DFT results

Formula	System	Theory	Remark	Core-level Ti 2p3/2 binding-energy shift (relative to the substrate's own line) [eV]	Initial-state part of the Ti 2p3/2 shift (relative to the substrate's own line) [eV]	Final-state (screening) part of the Ti 2p3/2 shift (relative to the substrate's own line) [eV]
clean (101) face of TiO2 in the anatase structure	surface Ti atom (bonded to 4 O, and to 2 F of the adsorbate; 0.8 Å below the adsorbate-free surface's top heavy atom) beside reacted NF3 (split into NO (with O from the slab, with no bond to the surface) and 3 × F (on Ti)), areal coverage of 0.86 per square nanometer	r²SCAN ΔSCF on r²SCAN+rVV10 geometries	its lab check passed, but had no case like this; other products may be lower; less sure for a transition metal in a compound	0.46	0.29	0.17